{"formula": "orthorhombic ordered GaP0.75As0.25", "sg": "P2221", "case": "As-site Te, 1/4 substitution", "xc": "MACE-MPA-0 (machine-learned potential)", "substitution energy [eV]": 0.3}
{"formula": "triclinic Ga1 P1 Se3 Te1", "sg": "P1", "case": "Ga-site Si, 1/6 substitution", "xc": "PET-OMAD-S (machine-learned potential)", "substitution energy [eV]": 0.7}
{"formula": "cubic Y2Ir2O7 (yttrium iridium oxide)", "sg": "Fd-3m", "case": "O-site S (next to 2 Ir), 1/28 substitution", "xc": "DFT-PBEsol", "substitution energy [eV]": 3.0}
{"formula": "triclinic ordered TaWS3.5Te0.5", "sg": "P1", "case": "Ta-site Sc (4-fold site), 1/4 substitution", "xc": "DFT (LDA)", "remark": "doubtful: it includes the strain energy of another functional's geometry", "substitution energy [eV]": -0.2}
{"formula": "monoclinic WAlO4 (tungsten aluminum oxide)", "sg": "C2/m", "case": "Al-site Na, 1/6 substitution", "xc": "DFT-PBEsol", "substitution energy [eV]": 3.5}
{"formula": "orthorhombic Ta2NbWSe8 (tantalum niobium tungsten selenide)", "sg": "Pmm2", "case": "Se-site Bi (next to 1 Ta and 2 W), 1/16 substitution", "xc": "DFT-r2SCAN", "remark": "doubtful: it includes the strain energy of another functional's geometry", "substitution energy [eV]": 2.2}
{"formula": "Hf2RhAl3", "sg": "R-3m", "case": "Ni substituting for Rh, 1 in 4", "xc": "PET-OMat-S (machine-learned potential)", "substitution energy [eV]": 0.8}
{"formula": "trigonal ordered Cd0.5Hg0.5Te", "sg": "P3m1", "case": "Hg-site Tl, 1/9 substitution", "xc": "r2SCAN+D3(BJ)-ATM", "remark": "doubtful", "substitution energy [eV]": 0.4}
{"formula": "tetragonal ordered Sn0.5Ge0.5", "sg": "P-4m2", "case": "Sn-site Sb (site 1 of 2), 1/16 substitution", "xc": "DFT (LDA)", "remark": "doubtful", "substitution energy [eV]": 0.3}
{"formula": "A15 Mo3Ge", "sg": "Pm-3n", "case": "Zn substituting for Mo, 1 in 24", "xc": "DFT-r2SCAN", "substitution energy [eV]": 1.6}
{"formula": "Ga3Al5N7P", "sg": "P3m1", "case": "Cd substituting for Al (site 1 of 5), 1 in 15", "xc": "SevenNet-0 (machine-learned potential)", "substitution energy [eV]": 4.4}
{"formula": "A15 Cr3Ir", "case": "Ir-site Al, 1/8 substitution", "xc": "DFT-r2SCAN", "substitution energy [eV]": -0.2}
{"formula": "tetragonal intermetallic SrAu2ZnGa", "sg": "I-4m2", "case": "Ga-site Cd, 1/5 substitution", "xc": "r2SCAN+SOC", "substitution energy [eV]": 0.3}
{"formula": "tetragonal intermetallic Hf4FePt", "sg": "P4/mcc", "case": "Fe-site Ni, 1/4 substitution", "xc": "MACE-MPA-0 (machine-learned potential)", "substitution energy [eV]": -0.2}
{"formula": "2H-MoS2", "case": "Mo-site Ga, 1/8 substitution", "xc": "DFT-HSE06", "remark": "doubtful: it includes the strain energy of another functional's geometry", "substitution energy [eV]": 5.5}
{"formula": "monoclinic ordered Ge0.5Si2Sn0.5C2", "sg": "Cm", "case": "Ge-site Ga, 1/5 substitution", "xc": "DFT-r2SCAN", "substitution energy [eV]": -0.3}
{"formula": "D019 Mn3Ga", "case": "Mn-site Na, 1/18 substitution", "xc": "PET-OMat-S (machine-learned potential)", "remark": "not the ground state", "substitution energy [eV]": 2.5}
{"formula": "alpha-Sn", "sg": "Fd-3m", "case": "Pt substituting for Sn, 1 in 32", "xc": "r2SCAN+rVV10", "remark": "doubtful", "substitution energy [eV]": 0.6}
{"formula": "orthorhombic As3 In7 P3 Sb1", "sg": "Imm2", "case": "P-site Se (site 2 of 3), 1/6 substitution", "xc": "DFT-PBEsol", "substitution energy [eV]": 0.0}
{"formula": "trigonal intermetallic RuCu3Al6", "sg": "P3m1", "case": "Al-site Pb (site 1 of 6), 1/18 substitution", "xc": "DFT-PBEsol", "substitution energy [eV]": 1.7}
{"formula": "monoclinic Mn2 Na3 O6 Sb1", "sg": "C2/m", "case": "Mn-site Pb, 1/6 substitution", "xc": "SCAN+rVV10", "remark": "doubtful: it includes the strain energy of another functional's geometry", "substitution energy [eV]": 3.2}
{"formula": "rhombohedral NaBiZr2O6 (sodium bismuth zirconium oxide)", "sg": "R3", "case": "Bi-site Sb, 1/4 substitution", "xc": "DFT (LDA)", "remark": "doubtful: it includes the strain energy of another functional's geometry", "substitution energy [eV]": 0.2}
{"formula": "InGaSe3", "sg": "P21/m", "case": "Mg substituting for In, 1 in 8", "xc": "DFT (LDA)", "remark": "doubtful: it includes the strain energy of another functional's geometry", "substitution energy [eV]": -0.8}
{"formula": "tetragonal Zn2TiO4", "case": "Zn-site Pt (6-fold site), 1/8 substitution", "xc": "DFT-r2SCAN", "substitution energy [eV]": 4.1}
{"formula": "Ba2Pd4AuGe3", "sg": "P-4m2", "case": "Zn substituting for Au, 1 in 4", "xc": "optPBE-vdW", "remark": "doubtful: it includes the strain energy of another functional's geometry", "substitution energy [eV]": -0.3}
{"formula": "tetragonal intermetallic AgZnGa", "sg": "I4mm", "case": "Zn-site Al, 1/9 substitution", "xc": "DFT-r2SCAN", "remark": "doubtful", "substitution energy [eV]": 0.2}
{"formula": "La8As3PS4", "sg": "R-3m", "case": "Se substituting for S (site 2 of 2), 1 in 8", "xc": "DFT-r2SCAN", "substitution energy [eV]": 0.4}
{"formula": "BiGaO3", "sg": "R-3", "case": "S substituting for O, 1 in 24", "xc": "DFT (LDA)", "remark": "doubtful: it relaxed to a cell whose proportions differ from the given one's by over 8%", "substitution energy [eV]": 2.3}
{"formula": "hexagonal As1 Nb3 Se3", "sg": "P63/m", "case": "As-site Sb, 1/4 substitution", "xc": "DFT-PBEsol", "substitution energy [eV]": 1.4}
{"formula": "CdSnAsSb", "sg": "Cc", "case": "Zn substituting for Cd, 1 in 8", "xc": "DFT-HSE06", "substitution energy [eV]": -0.1}
{"formula": "tetragonal MgCr5Se8 (magnesium chromium selenide)", "sg": "I-4m2", "case": "Se-site Cl (next to 4 Cr), 1/16 substitution", "xc": "DFT (LDA)", "remark": "doubtful: it includes the strain energy of another functional's geometry", "substitution energy [eV]": -0.7}
{"formula": "monoclinic Cd3 Pb1 Se2 Te2", "sg": "Cm", "case": "Te-site Bi (next to 4 Cd), 1/8 substitution", "xc": "DFT-r2SCAN", "substitution energy [eV]": 1.9}